First-principles data

According to PET-OMat-S (machine-learned potential), a (11-20)-oriented surface of Al3P2As (space group #156) (5.9 Å thick layer) has a surface energy of 0.85 J/m2. At the SevenNet-l3i5 (machine-learned potential) level, a (100)-oriented surface of InTaO2S2 (space group #65) (13.5 Å thick layer) shows a surface energy of 0.69 J/m2. According to DFT-PBEsol, a (010)-oriented surface of LiBC5 (space group #38) (7.6 Å thick layer) (remark: doubtful: it includes the strain energy of another functional's geometry) has a surface energy of 3.38 J/m2. At the EAM (force field) level, a (001)-oriented surface of Cu3Al (space group #59) (4.6 Å thick layer) shows a surface energy of 1.41 J/m2. At the DFT-PBE level, the (10-10) surface of V2AlC MAX phase (space group P63/mmc) (5.0 Å film) shows a surface energy of 2.80 J/m2. According to DFT-PBEsol, a (11-20)-oriented surface of RuRh (space group #187) (8.1 Å thick layer) has a surface energy of 3.35 J/m2. At the PET-OMAD-S+D3(BJ) (machine-learned potential) level, the (001) surface of Cd2P3I (space group C2/c) (14.7 Å film) (remark: doubtful: the cell isn't fully relaxed) shows a surface energy of 0.99 J/m2. According to DFT (LDA), a (010)-oriented surface of IrPtSi2 (space group #26) (6.0 Å thick layer) (remark: doubtful: it includes the strain energy of another functional's geometry) has a surface energy of 2.62 J/m2. At the DFT-PBEsol level, a (100)-oriented surface of In2AlSb3 (space group #119) (4.5 Å thick layer) shows a surface energy of 0.43 J/m2. According to DFT-r2SCAN, the (0001) surface of CoNi2 (space group P-3m1) (12.0 Å film) (remark: doubtful: it includes the strain energy of another functional's geometry) has a surface energy of 1.96 J/m2. According to DFT-r2SCAN, the (110) surface of Ru2CoPtAl4 (space group P4/mmm) (10.5 Å film) (remark: doubtful: it includes the strain energy of another functional's geometry) has a surface energy of 2.12 J/m2. At the DFT-PBEsol level, a (100)-oriented surface of PtPdGeSi (space group #31) (7.2 Å thick layer) shows a surface energy of 1.53 J/m2. At the DFT-PBEsol level, a (110)-oriented surface of rock-salt strontium oxide (space group #225) (9.0 Å thick layer) (remark: doubtful: it includes the strain energy of another functional's geometry) shows a surface energy of 1.30 J/m2. At the DFT-PBEsol level, a (010)-oriented surface of ordered Sc0.5Al0.5N (space group #12) (4.5 Å thick layer) shows a surface energy of 3.19 J/m2. At the rigid-ion Morse (force field) level, a (100)-oriented surface of ordered Sn0.5Ge0.5O2 (space group #113) (9.2 Å thick layer) shows a surface energy of 2.04 J/m2. According to DFT-r2SCAN, a (010)-oriented surface of Pb4SnS5 (space group #71) (5.8 Å thick layer) has a surface energy of 0.11 J/m2. According to DFT-PBE, the (11-20) surface of delafossite AgAlO2 (space group R-3m) (4.4 Å film) has a surface energy of 1.23 J/m2. According to WC, a (11-20)-oriented surface of HfSiC2 (space group #156) (6.7 Å thick layer) (remark: doubtful: it includes the strain energy of another functional's geometry) has a surface energy of 1.70 J/m2. At the DFT-PBE level, the (11-20) surface of NiCuAl3 (space group P3m1) (4.1 Å film) shows a surface energy of 1.36 J/m2. At the rigid-ion Morse (force field) level, the (001) surface of rutile SnO2 (space group P42/mnm) (9.7 Å film) shows a surface energy of 2.50 J/m2. According to DFT-PBE, the (110) surface of rock-salt ZnO (space group Fm-3m) (10.7 Å film) has a surface energy of 1.38 J/m2. At the DFT-PBE level, a (100)-oriented surface of Pb2Be2MgS5 (space group #12) (12.9 Å thick layer) shows a surface energy of 0.08 J/m2. As measured, Si3N4 (phase not stated) has a mean surface energy of 1.8 J/m² (powder, clean, not oxidised). According to DFT-PBEsol, the (0001) surface of beta-Si3N4 (space group P63/m) (5.8 Å film) has a surface energy of 2.77 J/m2. In experiments on VC (Fm-3m), the mean surface energy is 1.35 J/m². According to revPBE, a (001)-oriented surface of cubic vanadium carbide (18.5 Å thick layer) (remark: doubtful: it includes the strain energy of another functional's geometry) has a surface energy of 0.96 J/m2.